According to r2SCAN+rVV10, a Cl atom (bonded to 3 Ru of the surface; one of 2 alike) of the adsorbed product of the step MoCl4* → MoCl3* + Cl* (earlier: MoCl5 dissociates at its bond to Cl) on uncovered (0001) face of ruthenium (adsorption density 0.99 nm⁻²) (remark: the product may have lower forms) has a shortest bond length Cl-Ru (to the surface) of 2.45 Å, a longest bond length Cl-Ru (to the surface) of 2.53 Å and a height above the adsorbate-free surface's top heavy atom of 1.9 Å.